LAK + Boltzmann transport with a constant mean free path gives hexagonal CaZn₂ (P6₃/mmc) (at the r2SCAN equilibrium geometry) (remark: the same calculation in r2SCAN missed its lab check) an effective carrier density derived from the magnitude of the averaged Hall coefficient at 295 K of 3.06 ×10²² cm⁻³ and a μ_Hall/ℓ (T = 295 K, MFP ℓ in nm) of 1.35 cm²/Vs.

one-shot HSE06 on r2SCAN+rVV10 orbitals and geometries predicts that a free-standing (110) film of 8 cation layers cut from polar orthorhombic (Pca21) Hf0.5Zr0.5O2 (polar axis c, Hf and Zr in alternate planes, with 1 HCl taken up on each face per 37 Å² cell) (remark: not checked against measurements) has an E_surf (mean of both faces, relative to the crystal and free HCl at 0 K) of 0.48 J/m², an energy with respect to the bulk monoclinic (P21/c) phase and isolated HCl at 0 K of 205.1 meV per cation, an E(parent bulk) − E(monoclinic P21/c bulk) of 66.7 meV per cation and an E_ads per HCl on the clean slab (negative if exothermic) of -2.552 eV.